DFT results

HSE06 run on tetragonal Li₂Sc₃Mg₂Ni₄Zn₃Sb₇ (space group I-4m2) finished: theoretical density = 5.99 g/cm^3, energy above the lowest-energy combination of other phases = 23 meV/atom
r2SCAN run on MgGeAs2 (space group I-42d) finished: theoretical density = 4.16 g/cm^3, energy above the lowest-energy combination of other phases = 7 meV/atom, cohesive energy per atom = 3.19 eV per atom
r2SCAN run on FeCo2Ni (space group P4/mmm) finished: theoretical density = 8.81 g/cm^3, energy above the lowest-energy combination of other phases = 66 meV/atom, cohesive energy per atom = 4.75 eV per atom, N(E_F) = 0.71 per eV per atom
r2SCAN run on Ni5Al6O14 (space group Cmmm) finished: theoretical density = 4.82 g/cm^3, energy above the lowest-energy combination of other phases = 22 meV/atom, cohesive energy per atom = 5.82 eV per atom
r²SCAN+U run on monoclinic CaVO₃ (space group P2₁/c) finished: theoretical density = 4.29 g/cm^3, energy above the lowest-energy combination of other phases = -6 meV/atom [lab value: CaVO3 (perovskite type, Pnma): density 4.291 g/cm³ (X-ray cell volume)]
r2SCAN run on tetragonal TlAgGeTe₃ (space group P4/mcc) finished: theoretical density = 6.33 g/cm^3, energy above the lowest-energy combination of other phases = 12 meV/atom, cohesive energy per atom = 2.77 eV per atom
r2SCAN run on orthorhombic HfZrRuPtSnTe (space group Pmm2) finished: theoretical density = 10.59 g/cm^3, energy above the lowest-energy combination of other phases = 116 meV/atom, cohesive energy per atom = 5.80 eV per atom
PBEsol run on orthorhombic RhGa₆ (space group Ccce) finished: theoretical density = 7.49 g/cm^3, energy above the lowest-energy combination of other phases = 32 meV/atom, N(E_F) = 0.31 per eV per atom